Calculated properties

Compound, Space group, System, Method, Remark, Result
θ-Al2O3, "C2/m, No. 12", "Si_Al-Mg_Al associate, charge +1, spin 1/2, on the Al site with 4 O at a mean 1.77 Å and the Al site with 6 O at a mean 1.93 Å, about C1 symmetry, nucleus: Mg with 6 O at 1.98 to 2.12 Å, part of the defect, 2.12 Å from the atom with the most spin", r²SCAN on HSE06 geometries, "HSE06, which gave the structure, may spread the hole too far", ²⁵Mg nuclear quadrupole coupling constant 4.73 MHz; Voronoi atomic spin population ρ -0.003 electrons
homogeneous gas-phase protolytic reaction between Ta(CH3O)2I3 and CH3OH producing Ta(CH3O)3I2 and HI, -, -, ωB97M-V//ωB97X-D3(BJ), -, "transmission coefficient κ (Eckart tunneling, highest TS, 100 °C) 1; transmission coefficient κ (Eckart tunneling, highest TS, 200 °C) 1; transmission coefficient κ (Eckart tunneling, highest TS, 300 °C) 1; transmission coefficient κ (Eckart tunneling, highest TS, 400 °C) 1"